DFT results

Q: What does r2SCAN give for monoclinic Zr₂Nb₂Ge₃ (C2/m) (+1.5% (001) biaxial strain)?
A: The longest distance from Ge to its first shell of neighbours is 3.014 Å and the strain normal to the (001) plane is -0.913 %.

Q: What does r2SCAN give for orthorhombic ordered Ge₂.₅Si₀.₅C₂ (Imm2) (pressure: 6 GPa)?
A: The longest distance from Ge to its first shell of neighbours is 2.429 Å and the change in volume is -4.226 %.

Q: What does r2SCAN give for monoclinic La₃Ru₂Ge₃ (C2/m) (+1% (010) biaxial strain)?
A: The longest distance from Ge to its first shell of neighbours is 3.783 Å and the strain normal to the (010) plane is -0.324 %.

Task: estimate the r2SCAN result for orthorhombic IrGe (Pnma).
Answer: longest distance from Ge to its first shell of neighbours 2.599 Å